Computed values

| Formula | Space group | Theory | Position of the strongest infrared absorption band [cm⁻¹] | Intensity of the strongest IR band [km/mol] | Infrared intensity sum [km/mol] | max. polar LO freq. [cm⁻¹] |
|---|---|---|---|---|---|---|
| silver tetrafluoroaurate | Fddd | r2SCAN | 543 | 389 | 840 | 590 |
| Ga3AsS3 | Cm | r2SCAN | 262 | 435 | 2132 | 419 |
| Ag2FeSiS4 | Pc | r²SCAN and HSE06 | 495 | 662 | 2598 | 531 |
| gamma-Hf(H2PO4)(PO4)·2H2O | - | r²SCAN+rVV10 and r²SCAN | 3081 | 2302 | 20440 | 3628 |
| RuMnBa4O8 | Cmmm | r²SCAN+U and HSE06 | 439 | 2452 | 14595 | 641 |
| BeCdS2 | Pmc21 | r2SCAN | 398 | 570 | 1906 | 610 |
| VB2F8 | C2/m | r²SCAN+U+rVV10 and HSE06 | 974 | 1568 | 4351 | 1330 |
| NbCuCs2Se4 | Fddd | r²SCAN+rVV10 and r²SCAN | 321 | 304 | 638 | 337 |
| CaAu2F8 | P4/mcc | r2SCAN | 578 | 662 | 2197 | 642 |
| BaGeIrO6 | P312 | r²SCAN and HSE06 | 496 | 3677 | 7363 | 710 |
| PdSrBaO3 | C2/m | r2SCAN | 568 | 1293 | 4075 | 667 |
| MnCrF4 | P21/c | r²SCAN+U and HSE06 | 398 | 262 | 1512 | 589 |
| scheelite-type gadolinium orthovanadate | - | r²SCAN and HSE06 | 748 | 3530 | 6426 | 928 |
| P2S7 | P-1 | r²SCAN+rVV10 and r²SCAN | 682 | 743 | 2418 | 707 |
| Ge2TeS2 | Cc | r²SCAN+rVV10 and r²SCAN | 277 | 545 | 1369 | 417 |
| Al4Y4O11 | Pm | r2SCAN | 431 | 2065 | 17889 | 750 |
| orthorhombic calcium dibromide | - | r²SCAN+rVV10 and r²SCAN | 191 | 193 | 533 | 262 |
| CrMnO3 | P-1 | r²SCAN+U and HSE06 | 590 | 732 | 4046 | 749 |
| Ca3Cu3(PO4)4 | P21/c | r²SCAN and HSE06 | 987 | 2453 | 17579 | 1186 |
| BaMo2O2(P2O7)2 | P21/c | r²SCAN+U and HSE06 | 957 | 4395 | 21577 | 1301 |
| zinc orthosilicate-V | Imma | r2SCAN | 877 | 971 | 4926 | 1002 |
| PtSeS | C2/m | r²SCAN+rVV10 and r²SCAN | 308 | 79.4 | 214 | 336 |
| SrBa4F10 | I4/m | r2SCAN | 190 | 2099 | 3260 | 349 |
| Cs3IO5 | Cmcm | r2SCAN | 664 | 690 | 3066 | 764 |